Simulation summary

Formula & Space group & Functional & Result \\
\hline
barium palladium platinum oxide (BaPdPtO$_{6}$) & No. 149 & r²SCAN shifted to the HSE06 gap & real part of the refractive index at 589 nm with the electric field perpendicular to c 0.51; refractive index along the c axis at 589 nm 1.94 \\
tin technetium bromide (SnTcBr$_{6}$) & No. 12 & r²SCAN+rVV10 shifted to the HSE06 gap & refractive index at 589 nm at 42° to the c axis 0.85; n(589 nm) at 25° from the a axis 2.32; refractive index n$_{b}$ at 589 nm 2.55 \\
PbHfSi$_{2}$O$_{7}$ & No. 5 & r²SCAN shifted to the HSE06 gap with spin–orbit coupling & refractive index along the c axis at 589 nm 1.90; refractive index n$_{b}$ at 589 nm 1.95; refractive index n at 589 nm for polarisation normal to (100) 1.98 \\
LaTiO2N & P21 & r²SCAN shifted to the HSE06 gap & n(589 nm) at 7° from the a axis 2.62; refractive index n$_{b}$ at 589 nm 2.74; index of refraction at 589 nm almost perpendicular to the ab-plane 2.90 \\
NbTeS$_{4}$ & No. 2 & r²SCAN+rVV10 shifted to the HSE06 gap & index of refraction at 52° to the b-axis for a wavelength of 589 nm 2.53; index of refraction at 40° to the b-axis for a wavelength of 589 nm 2.93; refractive index at 589 nm at 22° to the c axis 3.34 \\
zinc gallium aluminum selenide (ZnGaAlSe$_{4}$) & No. 82 & r²SCAN shifted to the HSE06 gap & real part of the refractive index at 589 nm with the electric field perpendicular to c 2.62; refractive index along the c axis at 589 nm 2.63 \\
V4OF11 & P1 & r²SCAN+U shifted to the HSE06 gap & n(589 nm) at 49° from the a axis 1.68; refractive index at 589 nm at 20° to the c axis 1.70; index of refraction at 40° to the b-axis for a wavelength of 589 nm 2.04 \\
Sr$_{2}$PoO$_{4}$ & No. 55 & r²SCAN shifted to the HSE06 gap & refractive index along the a axis at 589 nm 2.22; refractive index n$_{b}$ at 589 nm 2.21; refractive index along the c axis at 589 nm 2.33 \\